## cubic diamond (carbon), substitutional Mg dopant, defect density 1e20 cm-3, +1 charge state, 3 unpaired spins, electron-phonon scattering not included
PBEsol (partly with r2SCAN force constants) + T-matrix and Boltzmann transport results
remark: the same calculation in r2SCAN missed its lab check on dopants that give free carriers; leaves out scattering by the defect's spin or reorientation; from a small supercell, whose images affect the defect strongly
mode-averaged phonon scattering rate at 4 THz due solely to defect-induced mass disorder: 0.050 ns⁻¹
mode-averaged phonon scattering rate at 6 THz due solely to defect-induced mass disorder: 0.29 ns⁻¹
mode-averaged phonon scattering rate at 8 THz due solely to defect-induced mass disorder: 1.1 ns⁻¹
mode-averaged phonon scattering rate at 12 THz due solely to defect-induced mass disorder: 11 ns⁻¹
mode-averaged phonon scattering rate at 16 THz due solely to defect-induced mass disorder: 64 ns⁻¹
mode-averaged phonon scattering rate at 24 THz due solely to defect-induced mass disorder: 46 ns⁻¹

## indium monophosphide, As atom occupying an In lattice site, neutral point defects, number density 1·10²⁰ cm⁻³
PBEsol (partly with r2SCAN force constants) + T-matrix and Boltzmann transport results
remark: the same calculation in r2SCAN missed its lab check; from a small supercell, whose images affect the defect strongly
mode-averaged phonon scattering rate at 0.5 THz due solely to defect-induced mass disorder: 0.0072 ns⁻¹
mode-averaged phonon scattering rate at 1 THz due solely to defect-induced mass disorder: 0.16 ns⁻¹
mode-averaged phonon scattering rate at 1.5 THz due solely to defect-induced mass disorder: 1.7 ns⁻¹
mode-averaged phonon scattering rate at 2 THz due solely to defect-induced mass disorder: 13 ns⁻¹
mode-averaged phonon scattering rate at 3 THz due solely to defect-induced mass disorder: 11 ns⁻¹

## wurtzite GaN (space group P63mc), Al on Ga's site, neutral, 1e20 defects/cm³
HSE06 (partly with r2SCAN force constants) + T-matrix and Boltzmann transport results
remark: the same calculation in r2SCAN missed its lab check
mode-averaged phonon scattering rate at 1 THz due solely to defect-induced mass disorder: 0.016 ns⁻¹
mode-averaged phonon scattering rate at 1.5 THz due solely to defect-induced mass disorder: 0.079 ns⁻¹
mode-averaged phonon scattering rate at 2 THz due solely to defect-induced mass disorder: 0.24 ns⁻¹
mode-averaged phonon scattering rate at 3 THz due solely to defect-induced mass disorder: 1.2 ns⁻¹
mode-averaged phonon scattering rate at 4 THz due solely to defect-induced mass disorder: 4.2 ns⁻¹
mode-averaged phonon scattering rate at 6 THz due solely to defect-induced mass disorder: 33 ns⁻¹

## cassiterite (tin(IV) oxide), Ta atom occupying a Sn lattice site, 1×10²⁰ cm⁻³ of defects in the +1 charge state, neglecting phonon-carrier scattering
PBEsol (partly with r2SCAN force constants) + T-matrix and Boltzmann transport results
remark: the same calculation in r2SCAN missed its lab check on dopants that give free carriers
mode-averaged phonon scattering rate at 1.5 THz due solely to defect-induced mass disorder: 0.35 ns⁻¹
mode-averaged phonon scattering rate at 2 THz due solely to defect-induced mass disorder: 1.7 ns⁻¹
mode-averaged phonon scattering rate at 3 THz due solely to defect-induced mass disorder: 22 ns⁻¹
mode-averaged phonon scattering rate at 4 THz due solely to defect-induced mass disorder: 13 ns⁻¹
mode-averaged phonon scattering rate at 6 THz due solely to defect-induced mass disorder: 8.1 ns⁻¹
mode-averaged phonon scattering rate at 8 THz due solely to defect-induced mass disorder: 15 ns⁻¹

## elemental silicon, substitutional Pt dopant, defect charge +1, spin moment 1 μ_B, 1×10²⁰ defects per cm³, phonon-electron scattering not included
HSE06 (partly with r2SCAN force constants) + T-matrix and Boltzmann transport results
remark: the same calculation in r2SCAN missed its lab check on dopants that give free carriers; leaves out scattering by the defect's spin or reorientation; rough, as its electronic state depends on the k-points
mode-averaged phonon scattering rate at 1 THz due solely to defect-induced mass disorder: 1.3 ns⁻¹
mode-averaged phonon scattering rate at 1.5 THz due solely to defect-induced mass disorder: 11 ns⁻¹
mode-averaged phonon scattering rate at 2 THz due solely to defect-induced mass disorder: 130 ns⁻¹
mode-averaged phonon scattering rate at 3 THz due solely to defect-induced mass disorder: 150 ns⁻¹
mode-averaged phonon scattering rate at 4 THz due solely to defect-induced mass disorder: 76 ns⁻¹
mode-averaged phonon scattering rate at 6 THz due solely to defect-induced mass disorder: 73 ns⁻¹

## beta-gallium sesquioxide (space group #12), B atom occupying a Ga lattice site, neutral, B off-center at the tetrahedral Ga site, defect concentration 1 × 10²⁰ cm⁻³
r2SCAN + T-matrix and Boltzmann transport results
remark: this method missed its lab check; the longest shear waves are probably too slow
mode-averaged phonon scattering rate at 1 THz due solely to defect-induced mass disorder: 0.054 ns⁻¹

## alpha-Al2O3 (space group R-3c), As on Al's site, charge +2, no free-carrier scattering, 1e20 defects/cm³
HSE06 (partly with r2SCAN force constants) + T-matrix and Boltzmann transport results
remark: the same calculation in r2SCAN missed its lab check on dopants that give free carriers
mode-averaged phonon scattering rate at 2 THz due solely to defect-induced mass disorder: 0.27 ns⁻¹
mode-averaged phonon scattering rate at 3 THz due solely to defect-induced mass disorder: 1.9 ns⁻¹
mode-averaged phonon scattering rate at 4 THz due solely to defect-induced mass disorder: 9.8 ns⁻¹
mode-averaged phonon scattering rate at 6 THz due solely to defect-induced mass disorder: 160 ns⁻¹
mode-averaged phonon scattering rate at 8 THz due solely to defect-induced mass disorder: 84 ns⁻¹
mode-averaged phonon scattering rate at 12 THz due solely to defect-induced mass disorder: 38 ns⁻¹

## zinc-blende boron monophosphide (space group #216), C atom occupying a B lattice site, uncharged, spin moment 1 μ_B per defect, 1e20 defects per cm³
r2SCAN + T-matrix and Boltzmann transport results
remark: this method missed its lab check; leaves out scattering by the defect's spin or reorientation; sensitive to a small gap between the defect's levels
mode-averaged phonon scattering rate at 1.5 THz due solely to defect-induced mass disorder: 5.1e-05 ns⁻¹
mode-averaged phonon scattering rate at 2 THz due solely to defect-induced mass disorder: 0.00016 ns⁻¹
mode-averaged phonon scattering rate at 3 THz due solely to defect-induced mass disorder: 0.00087 ns⁻¹
mode-averaged phonon scattering rate at 4 THz due solely to defect-induced mass disorder: 0.0030 ns⁻¹
mode-averaged phonon scattering rate at 6 THz due solely to defect-induced mass disorder: 0.022 ns⁻¹
mode-averaged phonon scattering rate at 8 THz due solely to defect-induced mass disorder: 0.097 ns⁻¹

## zinc-blende InAs (space group F-43m), Al on In's site, neutral, 1e20 defects/cm³
HSE06 (partly with r2SCAN force constants) + T-matrix and Boltzmann transport results
remark: the same calculation in r2SCAN missed its lab check
mode-averaged phonon scattering rate at 0.5 THz due solely to defect-induced mass disorder: 0.031 ns⁻¹
mode-averaged phonon scattering rate at 1 THz due solely to defect-induced mass disorder: 0.62 ns⁻¹
mode-averaged phonon scattering rate at 1.5 THz due solely to defect-induced mass disorder: 5.9 ns⁻¹
mode-averaged phonon scattering rate at 2 THz due solely to defect-induced mass disorder: 38 ns⁻¹

## aluminium antimonide, C atom occupying a Sb lattice site, 1×10²⁰ cm⁻³ of defects in the -1 charge state, neglecting phonon-carrier scattering
HSE06 (partly with r2SCAN force constants) + T-matrix and Boltzmann transport results
remark: the same calculation in r2SCAN missed its lab check on dopants that give free carriers
mode-averaged phonon scattering rate at 0.5 THz due solely to defect-induced mass disorder: 0.048 ns⁻¹
mode-averaged phonon scattering rate at 1 THz due solely to defect-induced mass disorder: 0.75 ns⁻¹
mode-averaged phonon scattering rate at 1.5 THz due solely to defect-induced mass disorder: 4.1 ns⁻¹
mode-averaged phonon scattering rate at 2 THz due solely to defect-induced mass disorder: 16 ns⁻¹
mode-averaged phonon scattering rate at 3 THz due solely to defect-induced mass disorder: 72 ns⁻¹

## 3C-carborundum, Ta atom occupying a Si lattice site, 1×10²⁰ cm⁻³ of defects in the +1 charge state, neglecting phonon-carrier scattering
PBEsol (partly with r2SCAN force constants) + T-matrix and Boltzmann transport results
remark: the same calculation in r2SCAN missed its lab check on dopants that give free carriers; from a small supercell, whose images affect the defect strongly
mode-averaged phonon scattering rate at 2 THz due solely to defect-induced mass disorder: 3.7 ns⁻¹
mode-averaged phonon scattering rate at 3 THz due solely to defect-induced mass disorder: 51 ns⁻¹
mode-averaged phonon scattering rate at 4 THz due solely to defect-induced mass disorder: 690 ns⁻¹
mode-averaged phonon scattering rate at 6 THz due solely to defect-induced mass disorder: 120 ns⁻¹
mode-averaged phonon scattering rate at 8 THz due solely to defect-induced mass disorder: 65 ns⁻¹
mode-averaged phonon scattering rate at 12 THz due solely to defect-induced mass disorder: 68 ns⁻¹

## wurtzite ZnO (space group P63mc), C on Zn's site, charge +2, C relaxed off the site, no free-carrier scattering, 1e20 defects/cm³
r2SCAN + T-matrix and Boltzmann transport results
remark: this method missed its lab check on dopants that give free carriers; the longest shear waves are probably too slow; rough, as an atom is too loosely held to be harmonic
mode-averaged phonon scattering rate at 0.5 THz due solely to defect-induced mass disorder: 0.0080 ns⁻¹
mode-averaged phonon scattering rate at 1 THz due solely to defect-induced mass disorder: 0.11 ns⁻¹

## beta-trisilicon tetranitride, Y atom occupying a Si lattice site, 1×10²⁰ cm⁻³ of defects in the -1 charge state, neglecting phonon-carrier scattering
PBEsol (partly with r2SCAN force constants) + T-matrix and Boltzmann transport results
remark: the same calculation in r2SCAN missed its lab check on dopants that give free carriers; this method makes the pure crystal's conductivity far too high
mode-averaged phonon scattering rate at 2 THz due solely to defect-induced mass disorder: 0.90 ns⁻¹
mode-averaged phonon scattering rate at 3 THz due solely to defect-induced mass disorder: 7.1 ns⁻¹
mode-averaged phonon scattering rate at 4 THz due solely to defect-induced mass disorder: 24 ns⁻¹
mode-averaged phonon scattering rate at 6 THz due solely to defect-induced mass disorder: 140 ns⁻¹
mode-averaged phonon scattering rate at 8 THz due solely to defect-induced mass disorder: 75 ns⁻¹
mode-averaged phonon scattering rate at 12 THz due solely to defect-induced mass disorder: 55 ns⁻¹

## gallium monoarsenide, Pt atom occupying a Ga lattice site, 1×10²⁰ cm⁻³ of defects in the -1 charge state, neglecting phonon-carrier scattering
HSE06 (partly with r2SCAN force constants) + T-matrix and Boltzmann transport results
remark: the same calculation in r2SCAN missed its lab check on dopants that give free carriers; rough, as its electronic state depends on the k-points; the force constants are rough
mode-averaged phonon scattering rate at 0.5 THz due solely to defect-induced mass disorder: 0.037 ns⁻¹
mode-averaged phonon scattering rate at 1 THz due solely to defect-induced mass disorder: 0.99 ns⁻¹
mode-averaged phonon scattering rate at 1.5 THz due solely to defect-induced mass disorder: 19 ns⁻¹
mode-averaged phonon scattering rate at 2 THz due solely to defect-induced mass disorder: 69 ns⁻¹
mode-averaged phonon scattering rate at 3 THz due solely to defect-induced mass disorder: 24 ns⁻¹
mode-averaged phonon scattering rate at 4 THz due solely to defect-induced mass disorder: 7.8 ns⁻¹

## germanium, substitutional B dopant, 1×10²⁰ cm⁻³ of defects in the -1 charge state, neglecting phonon-carrier scattering
HSE06 (partly with r2SCAN force constants) + T-matrix and Boltzmann transport results
remark: the same calculation in r2SCAN missed its lab check on dopants that give free carriers; from a small supercell, whose images affect the defect strongly
mode-averaged phonon scattering rate at 0.5 THz due solely to defect-induced mass disorder: 0.0074 ns⁻¹
mode-averaged phonon scattering rate at 1 THz due solely to defect-induced mass disorder: 0.12 ns⁻¹
mode-averaged phonon scattering rate at 1.5 THz due solely to defect-induced mass disorder: 0.66 ns⁻¹
mode-averaged phonon scattering rate at 2 THz due solely to defect-induced mass disorder: 3.8 ns⁻¹
mode-averaged phonon scattering rate at 3 THz due solely to defect-induced mass disorder: 27 ns⁻¹
mode-averaged phonon scattering rate at 4 THz due solely to defect-induced mass disorder: 49 ns⁻¹

## rhombohedral IGZO (space group #160), Be atom occupying a Zn lattice site, modeled as ordered, uncharged defects at 1E20/cm³
PBEsol (partly with r2SCAN force constants) + T-matrix and Boltzmann transport results
remark: the same calculation in r2SCAN missed its lab check; the real, disordered material conducts heat much less well
mode-averaged phonon scattering rate at 0.5 THz due solely to defect-induced mass disorder: 0.0041 ns⁻¹
mode-averaged phonon scattering rate at 1 THz due solely to defect-induced mass disorder: 0.064 ns⁻¹
mode-averaged phonon scattering rate at 1.5 THz due solely to defect-induced mass disorder: 0.31 ns⁻¹
mode-averaged phonon scattering rate at 2 THz due solely to defect-induced mass disorder: 1.1 ns⁻¹
mode-averaged phonon scattering rate at 3 THz due solely to defect-induced mass disorder: 13 ns⁻¹
mode-averaged phonon scattering rate at 4 THz due solely to defect-induced mass disorder: 25 ns⁻¹

## aluminium nitride, Sc atom occupying an Al lattice site, neutral point defects, number density 1·10²⁰ cm⁻³
HSE06 (partly with r2SCAN force constants) + T-matrix and Boltzmann transport results
remark: the same calculation in r2SCAN missed its lab check
mode-averaged phonon scattering rate at 2 THz due solely to defect-induced mass disorder: 0.055 ns⁻¹
mode-averaged phonon scattering rate at 3 THz due solely to defect-induced mass disorder: 0.32 ns⁻¹
mode-averaged phonon scattering rate at 4 THz due solely to defect-induced mass disorder: 1.2 ns⁻¹
mode-averaged phonon scattering rate at 6 THz due solely to defect-induced mass disorder: 14 ns⁻¹
mode-averaged phonon scattering rate at 8 THz due solely to defect-induced mass disorder: 35 ns⁻¹
mode-averaged phonon scattering rate at 12 THz due solely to defect-induced mass disorder: 27 ns⁻¹

## magnesium monoxide, Fe atom occupying a Mg lattice site, defect density 1e20 cm-3, +1 charge state, 5 unpaired spins, electron-phonon scattering not included
HSE06 (partly with r2SCAN force constants) + T-matrix and Boltzmann transport results
remark: the same calculation in r2SCAN missed its lab check on dopants that give free carriers; leaves out scattering by the defect's spin or reorientation
mode-averaged phonon scattering rate at 2 THz due solely to defect-induced mass disorder: 0.18 ns⁻¹
mode-averaged phonon scattering rate at 3 THz due solely to defect-induced mass disorder: 1.2 ns⁻¹
mode-averaged phonon scattering rate at 4 THz due solely to defect-induced mass disorder: 6.3 ns⁻¹
mode-averaged phonon scattering rate at 6 THz due solely to defect-induced mass disorder: 120 ns⁻¹
mode-averaged phonon scattering rate at 8 THz due solely to defect-induced mass disorder: 42 ns⁻¹
mode-averaged phonon scattering rate at 12 THz due solely to defect-induced mass disorder: 17 ns⁻¹

## c-diindium trioxide, La atom occupying an In lattice site, indium site of C2 point symmetry, uncharged, [defect] = 1 × 10²⁶ m⁻³
HSE06 (partly with r2SCAN force constants) + T-matrix and Boltzmann transport results
remark: the same calculation in r2SCAN missed its lab check
mode-averaged phonon scattering rate at 0.5 THz due solely to defect-induced mass disorder: 0.00065 ns⁻¹
mode-averaged phonon scattering rate at 1 THz due solely to defect-induced mass disorder: 0.011 ns⁻¹
mode-averaged phonon scattering rate at 1.5 THz due solely to defect-induced mass disorder: 0.062 ns⁻¹
mode-averaged phonon scattering rate at 2 THz due solely to defect-induced mass disorder: 0.24 ns⁻¹
mode-averaged phonon scattering rate at 3 THz due solely to defect-induced mass disorder: 2.1 ns⁻¹
mode-averaged phonon scattering rate at 4 THz due solely to defect-induced mass disorder: 4.9 ns⁻¹

## gallium monophosphide, Zr atom occupying a Ga lattice site, 1×10²⁰ cm⁻³ of defects in the +1 charge state, neglecting phonon-carrier scattering
PBEsol (partly with r2SCAN force constants) + T-matrix and Boltzmann transport results
remark: the same calculation in r2SCAN missed its lab check on dopants that give free carriers; from a small supercell, whose images affect the defect strongly
mode-averaged phonon scattering rate at 0.5 THz due solely to defect-induced mass disorder: 0.0011 ns⁻¹
mode-averaged phonon scattering rate at 1 THz due solely to defect-induced mass disorder: 0.021 ns⁻¹
mode-averaged phonon scattering rate at 1.5 THz due solely to defect-induced mass disorder: 0.16 ns⁻¹
mode-averaged phonon scattering rate at 2 THz due solely to defect-induced mass disorder: 1.1 ns⁻¹
mode-averaged phonon scattering rate at 3 THz due solely to defect-induced mass disorder: 8.5 ns⁻¹

## baddeleyite-type hafnium(IV) oxide, Si atom occupying a Hf lattice site, 1 x 10^20 uncharged defects per cm³, silicon relaxed away from the ideal site
HSE06 (partly with r2SCAN force constants) + T-matrix and Boltzmann transport results
remark: the same calculation in r2SCAN missed its lab check; the host's anharmonic force constants fit less well than usual
mode-averaged phonon scattering rate at 1.5 THz due solely to defect-induced mass disorder: 0.70 ns⁻¹
mode-averaged phonon scattering rate at 2 THz due solely to defect-induced mass disorder: 2.1 ns⁻¹
mode-averaged phonon scattering rate at 3 THz due solely to defect-induced mass disorder: 12 ns⁻¹
mode-averaged phonon scattering rate at 4 THz due solely to defect-induced mass disorder: 37 ns⁻¹
mode-averaged phonon scattering rate at 6 THz due solely to defect-induced mass disorder: 51 ns⁻¹
mode-averaged phonon scattering rate at 8 THz due solely to defect-induced mass disorder: 20 ns⁻¹

## zinc-blende GeSi (space group F-43m), Cu on Ge's site, ordered model, charge -1, no free-carrier scattering, 1e20 defects/cm³
HSE06 (partly with r2SCAN force constants) + T-matrix and Boltzmann transport results
remark: the same calculation in r2SCAN missed its lab check on dopants that give free carriers; rough, as its electronic state depends on the k-points; the real, disordered material conducts heat much less well; the force constants are rough
mode-averaged phonon scattering rate at 0.5 THz due solely to defect-induced mass disorder: 0.00015 ns⁻¹
mode-averaged phonon scattering rate at 1 THz due solely to defect-induced mass disorder: 0.0025 ns⁻¹
mode-averaged phonon scattering rate at 1.5 THz due solely to defect-induced mass disorder: 0.015 ns⁻¹
mode-averaged phonon scattering rate at 2 THz due solely to defect-induced mass disorder: 0.061 ns⁻¹
mode-averaged phonon scattering rate at 3 THz due solely to defect-induced mass disorder: 0.90 ns⁻¹
mode-averaged phonon scattering rate at 4 THz due solely to defect-induced mass disorder: 1.8 ns⁻¹

## c-boron nitride, Si atom occupying a N lattice site, defect density 1e20 cm-3, +2 charge state, 3 unpaired spins, electron-phonon scattering not included
HSE06 (partly with r2SCAN force constants) + T-matrix and Boltzmann transport results
remark: the same calculation in r2SCAN missed its lab check on dopants that give free carriers; leaves out scattering by the defect's spin or reorientation; from a small supercell, whose images affect the defect strongly
mode-averaged phonon scattering rate at 3 THz due solely to defect-induced mass disorder: 0.028 ns⁻¹
mode-averaged phonon scattering rate at 4 THz due solely to defect-induced mass disorder: 0.093 ns⁻¹
mode-averaged phonon scattering rate at 6 THz due solely to defect-induced mass disorder: 0.56 ns⁻¹
mode-averaged phonon scattering rate at 8 THz due solely to defect-induced mass disorder: 2.3 ns⁻¹
mode-averaged phonon scattering rate at 12 THz due solely to defect-induced mass disorder: 26 ns⁻¹
mode-averaged phonon scattering rate at 16 THz due solely to defect-induced mass disorder: 63 ns⁻¹

## monoclinic zirconium(IV) oxide (space group #14), N atom occupying an O lattice site, threefold-coordinated O site, -1 charge state, free-carrier scattering neglected, defect concentration 1×10²⁰ cm⁻³
r2SCAN + T-matrix and Boltzmann transport results
remark: this method missed its lab check on dopants that give free carriers; the host's anharmonic force constants fit less well than usual
mode-averaged phonon scattering rate at 1.5 THz due solely to defect-induced mass disorder: 0.00030 ns⁻¹
mode-averaged phonon scattering rate at 2 THz due solely to defect-induced mass disorder: 0.0010 ns⁻¹
mode-averaged phonon scattering rate at 3 THz due solely to defect-induced mass disorder: 0.0086 ns⁻¹
mode-averaged phonon scattering rate at 4 THz due solely to defect-induced mass disorder: 0.11 ns⁻¹
mode-averaged phonon scattering rate at 6 THz due solely to defect-induced mass disorder: 0.56 ns⁻¹
mode-averaged phonon scattering rate at 8 THz due solely to defect-induced mass disorder: 3.1 ns⁻¹